DFT results

When tetragonal AgPdF$_4$ [I4/mcm, tetragonal] is calculated with DFT (r2SCAN), the Ag 4d partial density of states at the Fermi level per eV per Ag atom is 1.07, the Pd 4d partial density of states at the Fermi level per eV per Pd atom is 1.25 and the F 2p partial density of states at the Fermi level per eV per F atom is 0.20.
When tetragonal Pd$_7$SnBi$_2$As$_2$ [I4/mmm, tetragonal] is calculated with DFT (r2SCAN), the As 4p partial density of states at the Fermi level per eV per As atom is 0.40.
We ran DFT (r2SCAN) on monoclinic Ti$_3$Pd$_4$Sb$_4$ [Pm, monoclinic] and found that its Ti 3d partial density of states at the Fermi level per eV per Ti atom is 0.62, its Pd 4d partial density of states at the Fermi level per eV per Pd atom is 0.11, its Sb 5s partial density of states at the Fermi level per eV per Sb atom is 0.008 and its Sb 5p partial density of states at the Fermi level per eV per Sb atom is 0.13.
When Ta3Nb2Ru [Imma] is calculated with DFT (r2SCAN), the Ta 5d partial density of states at the Fermi level per eV per Ta atom is 0.61, the Nb 4d partial density of states at the Fermi level per eV per Nb atom is 0.87 and the Ru 4d partial density of states at the Fermi level per eV per Ru atom is 0.37.
We ran r2SCAN+rVV10 on rhombohedral Y$_8$PtGe$_3$Te$_4$ [R$\bar{3}$m, rhombohedral] and found that its Y 4d partial density of states at the Fermi level per eV per Y atom is 0.56, its Pt 5d partial density of states at the Fermi level per eV per Pt atom is 0.16, its Ge 4s partial density of states at the Fermi level per eV per Ge atom is 0.004, its Ge 4p partial density of states at the Fermi level per eV per Ge atom is 0.10, its Te 5s partial density of states at the Fermi level per eV per Te atom is 0.006 and its Te 5p partial density of states at the Fermi level per eV per Te atom is 0.058.
When rhombohedral Sc$_4$IrCu$_3$ [R$\bar{3}$m, rhombohedral] is calculated with DFT (r2SCAN), the Sc 3d partial density of states at the Fermi level per eV per Sc atom is 0.80, the Ir 5d partial density of states at the Fermi level per eV per Ir atom is 0.23 and the Cu 3d partial density of states at the Fermi level per eV per Cu atom is 0.14.
We ran DFT (r2SCAN) on hexagonal SrAl$_3$ [P6$_3$/mmc, hexagonal] and found that its Sr 4d partial density of states at the Fermi level per eV per Sr atom is 0.40 and its Al 3p partial density of states at the Fermi level per eV per Al atom is 0.30.
We ran DFT (r2SCAN) on monoclinic TaP$_2$ [C2/m, monoclinic] and found that its Ta 5d partial density of states at the Fermi level per eV per Ta atom is 0.073 and its P 3p partial density of states at the Fermi level per eV per P atom is 0.033.
We ran DFT (r2SCAN) on TiCo3Ir2Al2 [P-4m2] and found that its Ti 3d partial density of states at the Fermi level per eV per Ti atom is 0.28, its Co 3d partial density of states at the Fermi level per eV per Co atom is 0.34, its Ir 5d partial density of states at the Fermi level per eV per Ir atom is 0.19 and its Al 3p partial density of states at the Fermi level per eV per Al atom is 0.17.
When tetragonal Zr$_5$RuRh$_4$ [P4/mmm, tetragonal] is calculated with DFT (r2SCAN), the Zr 4d partial density of states at the Fermi level per eV per Zr atom is 0.78, the Ru 4d partial density of states at the Fermi level per eV per Ru atom is 0.46 and the Rh 4d partial density of states at the Fermi level per eV per Rh atom is 0.73.
When monoclinic Zn$_3$Al$_7$ [C2/m, monoclinic] is calculated with DFT (r2SCAN), the Zn 3d partial density of states at the Fermi level per eV per Zn atom is 0.017 and the Al 3p partial density of states at the Fermi level per eV per Al atom is 0.27.
When cubic Hf$_3$Si [Pm$\bar{3}$m, cubic] is calculated with DFT (r2SCAN), the Hf 5d partial density of states at the Fermi level per eV per Hf atom is 0.61 and the Si 3p partial density of states at the Fermi level per eV per Si atom is 0.28.
We ran DFT (r2SCAN) on orthorhombic Sr$_3$Ag$_8$In$_3$ [Immm, orthorhombic] and found that its Sr 4d partial density of states at the Fermi level per eV per Sr atom is 0.60, its Ag 4d partial density of states at the Fermi level per eV per Ag atom is 0.042, its In 5s partial density of states at the Fermi level per eV per In atom is 0.070 and its In 5p partial density of states at the Fermi level per eV per In atom is 0.73.
We ran DFT (r2SCAN) on orthorhombic NiPt$_5$Ga$_2$ [Pbam, orthorhombic] and found that its Ni 3d partial density of states at the Fermi level per eV per Ni atom is 0.78, its Pt 5d partial density of states at the Fermi level per eV per Pt atom is 0.39, its Ga 4s partial density of states at the Fermi level per eV per Ga atom is 0.15 and its Ga 4p partial density of states at the Fermi level per eV per Ga atom is 0.11.
We ran DFT (r2SCAN) on tetragonal Sr$_2$Pd$_3$AgSn$_4$ [P$\bar{4}$m2, tetragonal] and found that its Sr 4d partial density of states at the Fermi level per eV per Sr atom is 0.45, its Pd 4d partial density of states at the Fermi level per eV per Pd atom is 0.24, its Ag 4d partial density of states at the Fermi level per eV per Ag atom is 0.083, its Sn 5s partial density of states at the Fermi level per eV per Sn atom is 0.053 and its Sn 5p partial density of states at the Fermi level per eV per Sn atom is 0.55.
When SrAg11Zn [C2/m] is calculated with DFT (r2SCAN), the Sr 4d partial density of states at the Fermi level per eV per Sr atom is 0.49, the Ag 4d partial density of states at the Fermi level per eV per Ag atom is 0.038 and the Zn 3d partial density of states at the Fermi level per eV per Zn atom is 0.006.